1. Rb2AgCl7 in C2/m, (010) surface plane, 13.7 Å thick film: HSE surface energy 0.10 J m⁻²
2. In4GaAs3Sb2 in R3m, (11-20) surface, 6.6 Å film: LDA (remark: doubtful: it includes the strain energy of another functional's geometry) surface energy 0.57 J m⁻²
3. TaNbPd in P4/nmm, (100) surface plane, 6.5 Å thick film: HSEsol+SOC (remark: doubtful: it includes the strain energy of another functional's geometry) surface energy 2.98 J m⁻²
4. TiCuAl in P-6m2, (11-20) surface plane, 4.2 Å thick film: vdW-DF-C09 (remark: doubtful: it includes the strain energy of another functional's geometry) surface energy 2.20 J m⁻²
5. MoCu4 in I4/mmm, (110) surface plane, 7.2 Å thick film: GGA-PBEsol surface energy 2.14 J m⁻²
6. ScInN2 in Pmc2_1, (010) surface plane, 18.3 Å thick film: GGA-PBEsol surface energy 1.37 J m⁻²
7. K2Li2SnTe4 in Fmm2, (110) surface plane, 17.3 Å thick film: HSE (remark: doubtful: it includes the strain energy of another functional's geometry) surface energy 0.18 J m⁻²
8. Zr2N2O in I4/mmm, (101) surface plane, 7.5 Å thick film: r²SCAN surface energy 1.05 J m⁻²
9. MgZr3 in Pmmn, (100) surface plane, 10.3 Å thick film: r²SCAN surface energy 1.52 J m⁻²
10. PtPS in P2_13, (001) surface plane, 8.7 Å thick film: r²SCAN surface energy 0.40 J m⁻²
11. In4GaNAs4 in I-4, (100) surface plane, 4.5 Å thick film: PET-OMat-S (machine-learned potential) surface energy 0.78 J m⁻²
12. MnNiSe2 in P-3m1, (10-10) surface plane, 12.6 Å thick film: r²SCAN+rVV10 (remark: doubtful: it includes the strain energy of another functional's geometry) surface energy 0.73 J m⁻²
13. HfCu2Al in P6_3/mmc, (10-10) surface plane, 3.6 Å thick film: r²SCAN surface energy 2.39 J m⁻²
14. Ti2TaW2Mo4 in C2/m, (100) surface plane, 12.7 Å thick film: r²SCAN+SOC surface energy 3.19 J m⁻²
15. PtPd2Ni4 in R3m, (11-20) surface, 6.6 Å film: EAM (force field) surface energy 2.01 J m⁻²
16. MgAg2SiSSe3 in Cm, (010) surface plane, 16.2 Å thick film: SCAN+rVV10 (remark: doubtful: it includes the strain energy of another functional's geometry) surface energy 0.55 J m⁻²
17. ZrCoSi in Pnma, (001) surface plane, 17.6 Å thick film: SG4 (remark: doubtful: it includes the strain energy of another functional's geometry) surface energy 2.86 J m⁻²
18. BaMgGe in P2_13, (110) surface plane, 10.2 Å thick film: r²SCAN surface energy 0.61 J m⁻²
19. D019 Fe3Ge, (10-11) surface plane, 15.1 Å thick film: PET-OMat-S (machine-learned potential) surface energy 1.90 J m⁻²
20. Ag3Cu7 in P4/mmm, (101) surface plane, 5.6 Å thick film: HSE (remark: doubtful: it includes the strain energy of another functional's geometry) surface energy 1.18 J m⁻²
21. MnFe3CoNi in P4mm, (110) surface plane, 3.5 Å thick film: r²SCAN (remark: doubtful: it includes the strain energy of another functional's geometry) surface energy 1.82 J m⁻²
22. TiAgAl2 in I-4m2, (100) surface plane, 7.8 Å thick film: HSE12 (remark: doubtful: it includes the strain energy of another functional's geometry) surface energy 1.69 J m⁻²
23. TaNb2Mo5 in I4/mmm, (100) surface plane, 11.2 Å thick film: LDA (remark: doubtful: it includes the strain energy of another functional's geometry) surface energy 3.21 J m⁻²
24. Sn5SSe4 in I4/mmm, (100) surface plane, 8.4 Å thick film: LDA (remark: doubtful: it includes the strain energy of another functional's geometry) surface energy 0.49 J m⁻²
25. CuAl2Se4 in I-42m, (101) surface, 9.5 Å film: SOGGA surface energy 0.63 J m⁻²
26. SrBiBS4 in C2/m, (110) surface, 11.2 Å film: GGA-PBEsol (remark: doubtful: the cell, or its vacuum, may be too small for this result) surface energy 0.38 J m⁻²
27. Nb5In2 in C2/m, (100) surface, 9.9 Å film: GGA-PBEsol surface energy 2.08 J m⁻²
28. CaLa2ZrO6 in R-3, (10-10) surface, 3.4 Å film: HISS+SOC (remark: doubtful: it includes the strain energy of another functional's geometry) surface energy 0.94 J m⁻²
29. Rb2Se5 in C2/m, (010) surface plane, 21.2 Å thick film: PET-OMat-S+D3(BJ) (machine-learned potential) surface energy 0.39 J m⁻²
30. TaNb4Mn5 in P4/mmm, (101) surface plane, 11.9 Å thick film: WC (remark: doubtful: it includes the strain energy of another functional's geometry) surface energy 3.63 J m⁻²
31. LaZn4 in Cmcm, (110) surface plane, 10.6 Å thick film: GGA-PBEsol surface energy 1.09 J m⁻²
32. Rb2NiSb2 in Cmcm, (100) surface plane, 14.7 Å thick film: SevenNet-0 (machine-learned potential) surface energy 0.08 J m⁻²